- hydroxylated α-cristobalite SiO2(101) (single silanols, 4.9 OH/nm²), reaction O-InEt2* + NH3 → O-InEt(NH2)* + C2H6 (co-reactant's ligand exchange; following O-H* + InEt3 → O-InEt2* + C2H6; the grafted In is bonded to one O and one OH of the surface), 1.63 nm² supercell: HSE06-D3(BJ)//r²SCAN+rVV10 with a CCSD(T) cluster correction (remark: not checked against measurements; includes a rearrangement of the surface) energy change on reactant adsorption (adsorbed minus separated) -0.82 eV
- Cl-terminated Si(100)-(2×1) (one Cl per dimer atom), etch step (*Si)2(*SiCl)SiCl + HCl(g) → (*Si)2SiCl2 + *SiHCl (HCl breaking the Si-Si dimer bond; doped with As; As in place of a subsurface Si, two bonds from the site), 1.18 nm² surface cell: HSE06-D3(BJ)//r²SCAN+rVV10 (remark: not checked against measurements; a state is metallic, and so sensitive to the k-mesh; its electronic state is in doubt) energy change on adsorption of the intact reactant (negative if bound) -0.17 eV